IrCo5Al2 (space group Amm2), Pt substituting for Ir, 1 in 4 by PET-OMat-S (machine-learned potential) -> substitution energy E_sub -0.42 eV
Ga4Ca (space group I4/mmm, No. 139), substitutional sodium on the calcium site, substitution level 1/9 by r2SCAN -> substitution energy E_sub 1.17 eV
Cr3Si-type RhNb3, substitutional hafnium on the niobium site, substitution level 1/24 by PBEsol -> substitution energy E_sub -0.22 eV
La8As3Se5 (space group R-3m, No. 166), substitutional tellurium on the selenium site (site 1 of 3), substitution level 1/10 by r2SCAN -> substitution energy E_sub 1.04 eV
InZnZr4C2 (space group P-6m2, No. 187), substitutional cadmium on the zinc site, substitution level 1/4 by SevenNet-l3i5 (machine-learned potential) -> substitution energy E_sub 0.20 eV
YCaS2 (space group P63/mmc, No. 194), substitutional zirconium on the calcium site, substitution level 1/8 by HSE06 -> substitution energy E_sub 1.70 eV
Ca3SiO (space group Imma, No. 74), substitutional bromine on the silicon site, substitution level 1/6 by MS0 (remark: doubtful: it includes the strain energy of another functional's geometry) -> substitution energy E_sub 1.20 eV
Al3GaMg2O8 (space group R3m, No. 160), substitutional fluorine on the oxygen site (next to 3 Al and 1 Mg), substitution level 1/32 by SevenNet-l3i5 (machine-learned potential) -> substitution energy E_sub 0.48 eV
TiMo2VS8 (space group P3m1), Se substituting for S (site 2 of 8), 1 in 24 by HSE06+D3(BJ) -> substitution energy E_sub 0.54 eV
V2HfSr3O9 (space group P-3m1, No. 164), substitutional bismuth on the vanadium site, substitution level 1/4 by BLYP (remark: doubtful: it includes the strain energy of another functional's geometry) -> substitution energy E_sub 5.80 eV
TiHfSe3Te (space group P21/m, No. 11), substitutional niobium on the titanium site, substitution level 1/4 by r2SCAN+D3(BJ) -> substitution energy E_sub 1.21 eV
Al3AgAs2Te2 (space group P-4m2, No. 115), substitutional selenium on the tellurium site, substitution level 1/8 by PBEsol -> substitution energy E_sub -0.58 eV
BiAuMgTe3 (space group P21/m, No. 11), substitutional cadmium on the magnesium site, substitution level 1/4 by PET-MAD-S 1.6 (machine-learned potential) -> substitution energy E_sub 0.96 eV
GaCuSr2 (space group R3m, No. 160), substitutional sodium on the strontium site (site 1 of 2), substitution level 1/14 by PBEsol -> substitution energy E_sub 0.71 eV
ZnP2O4H4 (space group Pmma, No. 51), substitutional sulfur on the oxygen site (2-fold site), substitution level 1/16 by LDA (remark: doubtful: it includes the strain energy of another functional's geometry) -> substitution energy E_sub 3.14 eV
RbK2P (space group Fm-3m), S substituting for P, 1 in 8 by PET-OMat-S (machine-learned potential) -> substitution energy E_sub -1.33 eV
Bi2Ca2O7 (space group Imma, No. 74), substitutional antimony on the bismuth site (site 1 of 2), substitution level 1/8 by AM05 (remark: doubtful: it includes the strain energy of another functional's geometry) -> substitution energy E_sub -2.39 eV
layered LiRhO2 (space group R-3m), Mg substituting for Li, 1 in 13 by mBEEF (remark: doubtful: it includes the strain energy of another functional's geometry) -> substitution energy E_sub 0.63 eV
Ruddlesden–Popper Ti2Sr3O7, substitutional tin on the titanium site, substitution level 1/8 by PBEsol -> substitution energy E_sub 4.97 eV
γ-Nb4N3, substitutional manganese on the niobium site (5-fold site), substitution level 1/20 by PBEsol -> substitution energy E_sub 1.98 eV
FeLa2LiO6 (space group R-3, No. 148), substitutional silver on the lithium site, substitution level 1/4 by HSE06 (remark: not the ground state) -> substitution energy E_sub 4.76 eV
L10 AuCu (space group P4/mmm), Mo substituting for Au, 1 in 16 by HSE06 -> substitution energy E_sub 2.21 eV
Cu2AgCo9 (space group C2/m, No. 12), substitutional manganese on the copper site, substitution level 1/8 by r2SCAN+rVV10 (remark: doubtful: it includes the strain energy of another functional's geometry) -> substitution energy E_sub -0.42 eV
CaSrS2O8 (space group P-3m1, No. 164), substitutional chlorine on the oxygen site (1-fold site), substitution level 1/24 by MS1 (remark: doubtful: it includes the strain energy of another functional's geometry) -> substitution energy E_sub 3.16 eV